We ran DFT-r2SCAN on a (001) slab of W$_3$Ta$_2$Si$_{10}$ (space group No. 139) and found that its surface energy is 2.5 J/m2.

When a (100) slab of ordered CdSb$_{0.25}$P$_{0.75}$ (space group No. 7) is calculated with r²SCAN+rVV10, the surface energy is 0.6 J/m2.

We ran DFT-r2SCAN on a (11$\bar{2}$2) slab of AuCu$_9$Ca$_2$ (space group No. 187) and found that its surface energy is 1.2 J/m2.

We ran DFT-r2SCAN on a (101) slab of VNb$_3$Al$_8$Li$_4$N$_{16}$ (space group No. 4) and found that its surface energy is 1.8 J/m2.

We ran DFT-r2SCAN on a (100) slab of Y$_2$CaS$_4$ (space group No. 227) and found that its surface energy is 0.6 J/m2.

When a (111) slab of Al$_2$CuRe (space group No. 123) is calculated with DFT-r2SCAN, the surface energy is 1.7 J/m2.

We ran r²SCAN+rVV10 on a (101) slab of AlBiTe (space group No. 62) and found that its surface energy is 0.5 J/m2.

When a (100) slab of ordered Sn$_{0.5}$Ge$_{0.5}$O$_2$ (space group No. 65) is calculated with DFT-r2SCAN, the surface energy is 1.3 J/m2.

When a (134) slab of Mg$_2$AsI$_6$Br (space group No. 2) is calculated with DFT-r2SCAN, the surface energy is 0.1 J/m2.

When the (110) surface of ScMgRhSn (space group F-43m) is calculated with DFT-PBEsol, the surface energy is 1.1 J/m2.

When a (011) slab of Se$_5$S (space group No. 13) is calculated with r²SCAN+rVV10, the surface energy is 0.2 J/m2.

When the (310) surface of Mg3HgTe4 (space group P-43m) is calculated with DFT-r2SCAN, the surface energy is 0.4 J/m2.

When the (10-11) surface of BaLa4Si3O13 (space group P63) is calculated with DFT-r2SCAN, the surface energy is 1.1 J/m2.

We ran DFT-r2SCAN on a (01$\bar{1}$2) slab of dolomite-type BaSnB$_2$O$_6$ and found that its surface energy is 0.8 J/m2.

We ran r²SCAN+D4 on a (0001) slab of AuPtTe$_4$ (space group No. 164) and found that its surface energy is 0.2 J/m2.

We ran DFT-r2SCAN on a (110) slab of Co$_3$Mn$_2$VGe$_3$ (space group No. 46) and found that its surface energy is 1.8 J/m2.

When a (101) slab of CuTlO (space group No. 119) is calculated with r²SCAN+U, the surface energy is 0.3 J/m2.

When a (101) slab of W$_2$MgO$_6$ (space group No. 136) is calculated with DFT-r2SCAN, the surface energy is 1.2 J/m2.

We ran DFT-r2SCAN on the (11-20) surface of LuAl4C3N (space group P3m1) and found that its surface energy is 2.3 J/m2.

When a (10$\bar{1}$4) slab of ordered LiTa$_{0.75}$Nb$_{0.25}$O$_3$ (space group No. 146) is calculated with DFT-r2SCAN, the surface energy is 1.0 J/m2.

When a (001) slab of MoLiOCl$_2$F$_3$ (space group No. 12) is calculated with r²SCAN+rVV10, the surface energy is 0.1 J/m2.

When a (310) slab of Bi$_2$O$_6$S (space group No. 15) is calculated with DFT-r2SCAN, the surface energy is 0.5 J/m2.

When a (100) slab of Pd$_6$TeS$_8$ (space group No. 225) is calculated with r²SCAN+rVV10, the surface energy is 0.7 J/m2.

We ran DFT-r2SCAN on a (10$\bar{1}$1) slab of AlNa$_2$KF$_6$ (space group No. 146) and found that its surface energy is 0.5 J/m2.

When a (001) slab of ordered Ba$_{0.25}$Sr$_{0.75}$WON$_2$ (space group No. 1) is calculated with DFT-r2SCAN (remark: may be polar), the surface energy is 3.0 J/m2.

We ran r²SCAN+rVV10 on the (211) surface of Cs3TlI4 (space group Im-3m) and found that its surface energy is 0.2 J/m2.

We ran DFT-r2SCAN on a (110) slab of Ga$_3$Cu$_6$Co (space group No. 123) and found that its surface energy is 1.2 J/m2.

When the (211) surface of La2W2O9 (space group I213) is calculated with DFT-r2SCAN, the surface energy is 0.8 J/m2.

We ran DFT-r2SCAN on a (100) slab of Ga$_5$Rh (space group No. 140) and found that its surface energy is 0.9 J/m2.

We ran r²SCAN+rVV10 on the (211) surface of Ag2CuSbTe4 (space group I-42m) and found that its surface energy is 0.3 J/m2.

When a (110) slab of hollandite Ir$_4$KO$_8$ (space group No. 87) is calculated with DFT-PBEsol, the surface energy is 1.2 J/m2.

We ran DFT-r2SCAN on a (3$\bar{1}$$\bar{2}$4) slab of Sc$_7$Y$_6$Te$_8$Se$_6$ (space group No. 148) and found that its surface energy is 0.5 J/m2.